Simulation summary

crystal, case, method, remark, thermochemical reaction threshold ΔE(0 K) [eV]
polar dissociation of an isolated IrF5 molecule to IrF4⁺ and F⁻ by electron impact, -, ωB97M-V//ωB97X-D3(BJ), not checked against measurements; a ground state's spin is unsure, 10.81
polar dissociation of an isolated SbFCl molecule to SbF⁺ and Cl⁻ by electron impact, -, CCSD(T)//ωB97X-D3(BJ), not checked against measurements, 8.33
the gas-phase dissociative electron attachment e⁻ + GeEtCl2 → GeCl2 + C2H5⁻, -, B2GP-PLYP-D3(BJ)//ωB97X-D3(BJ), not checked against measurements, 1.51
the gas-phase dissociative electron attachment e⁻ + WOS2 → WOS + S⁻, -, ωB97M-V//ωB97X-D3(BJ), not checked against measurements; a ground state's spin is unsure; spin-contaminated, 2.39
the gas-phase dissociative ionization e⁻ + Mo(CO)3 → Mo(CO)2 + CO⁺ + 2 e⁻, -, PBE0-D3(BJ)//ωB97X-D3(BJ), not checked against measurements; a ground state's spin is unsure, 16.67
dissociative electron attachment to gas-phase HfH2F2 yielding F⁻ and HfH2F, -, PBE0-D3(BJ)//ωB97X-D3(BJ), not checked against measurements; a structure keeps a stray imaginary mode, 3.88
H⁺ fragment ion production via e⁻ + MoHF3 → MoF3 + H⁺ + 2e⁻ in the gas phase, -, CCSD(T)//ωB97X-D3(BJ), not checked against measurements, 16.03
gas-phase dissociative ionization e⁻ + GaH2Me → GaH2⁺ + CH3 + 2 e⁻, -, PBE0-D3(BJ)//ωB97X-D3(BJ), not checked against measurements, 10.17
gas-phase dissociative electron attachment e⁻ + SiEtCl → SiEt⁻ + Cl, -, ωB97M-V//ωB97X-D3(BJ), not checked against measurements, 3.88
dissociative electron capture by gaseous WF3Cl3 to give WF3Cl2⁻ and atomic chlorine, -, CCSD(T)//ωB97X-D3(BJ), not checked against measurements; a large triples correction, -0.45
the gas-phase ion-pair formation e⁻ + GaCl(OH2) → GaCl⁻ + H2O⁺ + e⁻, -, r2SCAN-D4//ωB97X-D3(BJ), not checked against measurements, 12.35
gas-phase dissociative electron attachment e⁻ + CMe4 → CH2tBu + H⁻, parent molecule: neopentane, CCSD(T)//ωB97X-D3(BJ), not checked against measurements, 3.63
gas-phase dissociative electron attachment e⁻ + MeNH2 → CH2NH2 + H⁻, parent molecule: methylamine, r2SCAN-D4//ωB97X-D3(BJ), not checked against measurements, 3.02
gas-phase dissociative electron attachment e⁻ + MoCl3(NEt2) → MoCl2(NEt2) + Cl⁻, -, ωB97M-V//ωB97X-D3(BJ), not checked against measurements, -0.22
the gas-phase dissociative ionization e⁻ + InMe2(SMe) → InMe2⁺ + SMe + 2 e⁻, -, ωB97M-V//ωB97X-D3(BJ), not checked against measurements, 8.95
polar dissociation of an isolated WHF4 molecule to WF4⁺ and H⁻ by electron impact, -, r2SCAN-D4//ωB97X-D3(BJ), not checked against measurements, 10.44
F⁺ fragment ion production via e⁻ + ZrF2Cl2 → ZrFCl2 + F⁺ + 2e⁻ in the gas phase, -, PBE0-D3(BJ)//ωB97X-D3(BJ), not checked against measurements, 23.86
gas-phase dissociative ionization e⁻ + Co(MeCp)2 → Co(MeCp)⁺ + MeCp + 2 e⁻, -, PBE0-D3(BJ)//ωB97X-D3(BJ), not checked against measurements, 10.02
the gas-phase dissociative electron attachment e⁻ + HfI2 → HfI + I⁻, -, PBE0-D3(BJ)//ωB97X-D3(BJ), not checked against measurements, 0.90
gas-phase dissociative electron attachment e⁻ + Ta(allyl)Cl4 → Ta(allyl)Cl3 + Cl⁻, -, ωB97M-V//ωB97X-D3(BJ), not checked against measurements, -0.29
gas-phase dissociative electron attachment e⁻ + Ru(acac)(cod) → Ru(cod) + acac⁻, "acac: acetylacetonato, cod: 1,5-cyclooctadiene", B2GP-PLYP-D3(BJ)//ωB97X-D3(BJ), not checked against measurements, 1.37
the gas-phase ion-pair formation e⁻ + Mo(C2H4)(CO) → Mo(C2H4)⁻ + CO⁺ + e⁻, -, PBE0-D3(BJ)//ωB97X-D3(BJ), not checked against measurements; a ground state's spin is unsure, 14.92
gas-phase dissociative attachment (e + GeCl3(OH) → OH + GeCl3⁻), -, B2GP-PLYP-D3(BJ)//ωB97X-D3(BJ), not checked against measurements, 0.34
gas-phase ion-pair formation e⁻ + MoCl5(SMe2) → MoCl5⁻ + Me2S⁺ + e⁻, -, ωB97M-V//ωB97X-D3(BJ), not checked against measurements, 5.00